[PW91] BaHgPb (C2/m): mean density of states in a window of roughly ±0.4 eV centred on EF = 0.327 states/eV per atom
[DFT (PBEsol)] Hf2Zr2C3N (R-3m), neutral N-site vacancy (V_N), 32-atom supercell: mean density of states in a window of roughly ±0.4 eV centred on EF = 0.194 states/eV per atom
[DFT (PBEsol)] SrCuP (P63/mmc), Ge substituting for P, 1 in 8: mean density of states in a window of roughly ±0.4 eV centred on EF = 0.184 states/eV per atom
[r2SCAN meta-GGA] HfPtSi2 (Pmc2_1), Au incorporated on the Pt sublattice (Au_Pt), doped with 12.5% gold, biaxially strained by -1.2% in the ordered crystal's own (010) plane (remark: doubtful: the average over energy may be far from the value at the Fermi level itself, and can even change the other way): mean density of states in a window of roughly ±0.4 eV centred on EF = 0.431 states/eV per atom